DFT results

Task: estimate the SG4 result for AuAl [Cmcm, no. 63].
Answer: volume 16 Å^3/atom

Q: What does vdW-DF3-opt1 give for Tl2WBr6 [Fm-3m]?
A: The volume is 29 Å^3/atom.

Q: What does DFT-PBEsol give for Ta2Nb2VC5 [R3m, no. 160] (+1.5% biaxial strain in the (0001) plane)?
A: The volume is 11 Å^3/atom.

Q: What does SevenNet-0+D3(BJ) (machine-learned potential) give for Mg2Zn3Te5 [Imm2]?
A: The volume is 30 Å^3/atom.

Task: estimate the MEAM (force field) result for CrCo3 [Pmmm, no. 47].
Answer: volume 11 Å^3/atom

Task: estimate the PET-MAD-S 1.6 (machine-learned potential) result for Ge6Se5Te [C2/m, no. 12].
Answer: volume 24 Å^3/atom

Q: What does DFT (LDA) give for HfS2 [P-6m2]?
A: The volume is 21 Å^3/atom.

Q: What does PET-OMAD-S (machine-learned potential) give for TiIrSi [Pnma, no. 62]?
A: The volume is 14 Å^3/atom.